DFT results

At the ωB97M-V/SMD//B3LYP-D4 level, the second intermediate (Int2) for NH₂O⁻ attack on Si(OH)₃-GeH₃ (a cluster representing SiGe) leading to Si–Ge bond rupture in water (3 further explicit waters, etchant at 1 mol/L, associative path; at this point: with the bond broken and a new group on the center) shows an intrinsic atomic orbital charge on the central Si of 1.93 e and an intrinsic atomic orbital charge on the leaving Ge of -0.38 e.

At the ωB97M-V/SMD//B3LYP-D4 level, the second intermediate in the aqueous cleavage of the Si-P bond of Si(OH)3-PH2 (a cluster model of phosphorus-doped silicon) by F⁻ (3 further explicit waters, etchant at 1 mol/L, associative path; at this point: with the bond broken and a new group on the center) shows an intrinsic atomic orbital charge on the central Si of 1.98 e, an intrinsic atomic orbital charge on the leaving P of -0.64 e and a Si-F Wiberg bond order (new bond) of 0.60.

At the ωB97M-V/SMD//B3LYP-D4 level, the second intermediate (Int2) for NH₂O⁻ attack on SiH₂(OH)-GeH₃ (a cluster representing SiGe) leading to Si–Ge bond rupture in water (3 further explicit waters, etchant at 1 mol/L, associative path; at this point: with the bond broken and a new group on the center) shows an intrinsic atomic orbital charge on the central Si of 1.37 e and an intrinsic atomic orbital charge on the leaving Ge of -0.38 e.